Calculated properties

Formula & Symmetry & Case & Theory & Bader charge of P (ground state) [e] & Change in the Bader charge of P (from the perfect crystal) [e] \\
\hline
zinc-blende InP & F-43m & Sn on In's site next to a vacancy of P, charge +2, atom: P with 3 In at 2.57 to 2.59 Å and 1 Sn at 2.61 Å, 2.6 Å from the defect & r2SCAN & -0.83 & -0.01 \\